{"formula": "the transition state of the gas-phase ligand exchange Al(CH3CH(CH3)O)(CH3)2 + GeH4 → AlH(CH3)2 + GeH3OCH(CH3)2", "case": "singlet path", "xc": "ωB97X-D3(BJ)", "Al-O distance (breaking bond) [Å]": 1.81, "Al-O Mayer bond order (breaking bond)": 0.69, "Ge-H distance (breaking bond) [Å]": 1.76, "Ge-H Mayer bond order (breaking bond)": 0.51, "Al-H distance (forming bond) [Å]": 1.74, "Al-H Mayer bond order (forming bond)": 0.41}